DFT results

crystal, symmetry, method, remark, result
LiCH3O3, "Pna21, #33", PBE+D3(BJ), without LO-TO splitting, highest optical phonon frequency at Γ 3383 1/cm
NaKNb2O6, "R3, #146", PBEsol, doubtful, hole effective mass m_h* harmonically averaged over directions 1.645 m_e
YSc2Ga2N5, "R-3m, #166", mBJ, -, hole effective mass m_h* harmonically averaged over directions 0.830 m_e
Cs2Al2SO3, R-3m, LDA, -, enthalpy of formation -2.44 eV per atom